Calculated properties

compound  symmetry  theory  result
C10H14ClNO3  No. 4  r2SCAN+rVV10  distance between the nearest hydrogen and oxygen atoms 0.98 Å; distance between the nearest hydrogen and nitrogen atoms 1.03 Å; distance between the nearest carbon and hydrogen atoms 1.08 Å; distance between the nearest carbon and oxygen atoms 1.21 Å; nearest-neighbour C–C distance 1.39 Å; distance between the nearest hydrogen and chlorine atoms 2.11 Å
intermetallic Sc2CrRh9  No. 123  DFT (r2SCAN)  distance between the nearest chromium and rhodium atoms 2.65 Å; nearest-neighbour Rh–Rh distance 2.65 Å; distance between the nearest scandium and rhodium atoms 2.72 Å
copper bromide CuBr3  No. 2  r2SCAN+rVV10  distance between the nearest copper and bromine atoms 2.30 Å
intermetallic FeRh4Zn2Sn  No. 123  DFT (r2SCAN)  distance between the nearest iron and rhodium atoms 2.61 Å; distance between the nearest rhodium and zinc atoms 2.61 Å; distance between the nearest rhodium and tin atoms 2.66 Å
Ni2Fe3Ti(PO4)6  No. 146  r2SCAN+U  distance between the nearest phosphorus and oxygen atoms 1.51 Å; distance between the nearest titanium and oxygen atoms 1.87 Å; distance between the nearest iron and oxygen atoms 1.91 Å; distance between the nearest nickel and oxygen atoms 2.11 Å
thorium plutonium oxide ThPuO4  No. 166  r2SCAN+U  distance between the nearest plutonium and oxygen atoms 2.36 Å; distance between the nearest thorium and oxygen atoms 2.39 Å
intermetallic LaAgGa2Al4  No. 123  DFT (r2SCAN)  nearest-neighbour Ga–Ga distance 2.44 Å; distance between the nearest gallium and aluminum atoms 2.61 Å; distance between the nearest silver and aluminum atoms 2.62 Å; distance between the nearest lanthanum and gallium atoms 3.35 Å
cesium silver fluoride Cs2AgF3  No. 15  DFT (r2SCAN)  distance between the nearest silver and fluorine atoms 2.15 Å; distance between the nearest cesium and fluorine atoms 2.91 Å
lanthanum copper silicide La3Cu4Si4  No. 71  DFT (r2SCAN)  distance between the nearest copper and silicon atoms 2.37 Å; distance between the nearest lanthanum and copper atoms 3.12 Å
UOIBr  No. 7  r2SCAN+rVV10  distance between the nearest uranium and oxygen atoms 2.08 Å; distance between the nearest uranium and bromine atoms 3.01 Å; distance between the nearest uranium and iodine atoms 3.19 Å
HgZn2Br6  C2/c  r2SCAN+rVV10  distance between the nearest zinc and bromine atoms 2.39 Å; distance between the nearest mercury and bromine atoms 2.62 Å
intermetallic Sr2Ca3Rh2  No. 12  DFT (r2SCAN)  distance between the nearest calcium and rhodium atoms 2.90 Å; distance between the nearest strontium and rhodium atoms 3.07 Å
sodium copper neptunium telluride Na2Cu2NpTe4  No. 2  r2SCAN+rVV10  nearest-neighbour Cu–Cu distance 2.58 Å; distance between the nearest copper and tellurium atoms 2.60 Å; distance between the nearest neptunium and tellurium atoms 3.04 Å; distance between the nearest sodium and tellurium atoms 3.15 Å
SrLaMnTiO6  No. 7  r2SCAN+U  distance between the nearest manganese and oxygen atoms 1.89 Å; distance between the nearest titanium and oxygen atoms 1.94 Å; distance between the nearest lanthanum and oxygen atoms 2.46 Å; distance between the nearest strontium and oxygen atoms 2.51 Å
potassium indium tin bromide K3In3SnBr8  No. 166  r2SCAN+rVV10  distance between the nearest tin and bromine atoms 3.00 Å; distance between the nearest potassium and bromine atoms 3.24 Å; distance between the nearest indium and bromine atoms 3.30 Å
Cu2CrS4  P-42m  r2SCAN+rVV10  distance between the nearest chromium and sulfur atoms 2.12 Å; distance between the nearest copper and sulfur atoms 2.25 Å